Computed values

According to revTPSS, RbFe2P2 [I4/mmm, No. 139] (remark: the magnetic order is undecided) has a maximum local magnetic moment of 0.67 μ_B, a saturation magnetisation μ_0M_s of 0.15 T, an abs(P(E_F)) of 55 % and a magnetic energy difference ΔE = E_other − E_FM (lowest-energy other order) of 1 meV per magnetic atom. According to DFT-r2SCAN, Fe3Co4Si [P4/mmm] has a maximum local magnetic moment of 3.15 μ_B, a saturation magnetisation μ_0M_s of 2.03 T, an abs(P(E_F)) of 13 % and a magnetic energy difference ΔE = E_other − E_FM (lowest-energy other order) of 193 meV per magnetic atom.